ZrRuZn2 (P4/mmm) was studied in r2SCAN+SOC, where its density of electronic states g(E) within roughly 0.2 eV on either side of the Fermi level equals 0.557 states/eV per atom and its ⟨vF⟩ equals 5.014 10⁵ m/s.

orthorhombic PdNi2AgCu2 (Cmmm, #65) was studied in HSE03 (remark: doubtful; without LO-TO splitting), where its highest Γ-point phonon frequency equals 260 1/cm.

monoclinic YInBr6 (C2, #5) was studied in rVV10, where its CBM effective mass equals 0.55 mₑ.

Within hybrid DFT (HSE06), tetragonal Y2PtZn (P4/mmm, #123) is found to have a density of electronic states g(E) within roughly 0.2 eV on either side of the Fermi level of 0.434 states/eV per atom, a ⟨vF⟩ of 5.993 10⁵ m/s, a G_VRH of 39.30 GPa, an E_VRH of 101.4 GPa, an elastic stiffness c11 of 138.5 GPa and an elastic stiffness c12 of 65.99 GPa.

Within HSE03, tetragonal IrAu3 (I4/mmm, #139) (in the IrPt3 lattice) is found to have a density of electronic states g(E) within roughly 0.2 eV on either side of the Fermi level of 0.674 states/eV per atom and a ⟨vF⟩ of 3.782 10⁵ m/s.

Within TASK, tetragonal NaInGeO4 (I-4, #82) is found to have a calculated bandgap of 4.4 eV.

Within DFT (LDA), cubic LiHfIrGe (F-43m, #216) is found to have a lowest ω_opt(Γ) (< 0 if imaginary) of 170.0 1/cm, an average high-frequency dielectric constant of 16.54, a long-wavelength index of refraction (isotropic average) of 4.067 and an extraordinary minus ordinary refractive index of 0.000.

Within SCAN+rVV10, K2Li2TiS4 (C222) is found to have an atomic volume of 23 Å³ per atom.

Within DFT (r2SCAN), cubic NbFe4Au (F-43m, #216) (in the ZrFe4Au lattice) is found to have a density of electronic states g(E) within roughly 0.2 eV on either side of the Fermi level of 0.817 states/eV per atom, a spin polarization near EF of -37.77 % and a largest atomic spin magnetic moment of 2.740 Bohr magnetons.

Within hybrid DFT (HSE06), orthorhombic WOF3 (Cmcm, #63) (+2.4% biaxial strain parallel to (100)) is found to have a density of electronic states g(E) within roughly 0.2 eV on either side of the Fermi level of 0.428 states/eV per atom.

monoclinic ordered BaMg0.5Cd0.5Zn2Au2 (C2/m, #12) (in the Ba2MgInAu4Zn4 lattice) was studied in hybrid DFT (HSE06), where its density of electronic states g(E) within roughly 0.4 eV on either side of the Fermi level equals 0.390 states/eV per atom.

Within GFN1-xTB (tight binding), rhombohedral ordered Sn0.5Ge2.5C (R3m, #160) (+1.5% biaxial strain parallel to (0001)) is found to have a density of electronic states g(E) within roughly 0.2 eV on either side of the Fermi level of 0.159 states/eV per atom, a strain energy of 3.622 meV per atom and a mean in-plane stress (negative in compression) of 1.721 GPa.

Within MACE-MPA-0 (machine-learned potential), Sc2SeS (P63/mmc) is found to have a lowest ω_opt(Γ) (< 0 if imaginary) of 85.87 1/cm.

Within evGW0@r2SCAN, hexagonal ordered In1.5Al0.5O3 (P-6m2, #187) (uniaxial [11-20] strain of +1.6%) is found to have a calculated minimum direct band gap of 3.283 eV.

Within PBEsol+DMFT, orthorhombic MnCoNi4 (Pmm2, #25) (at 20 gigapascals) is found to have a largest screened d-shell local moment in the paramagnetic phase of 2.866 Bohr magnetons and a largest instantaneous d-shell magnetic moment of 3.217 Bohr magnetons.

Within DFT (PBEsol), rhombohedral ordered Mg0.2Zn0.8Se0.6Te0.4 (R3m, #160) (remark: without LO-TO splitting) is found to have a highest Γ-point phonon frequency of 310 1/cm.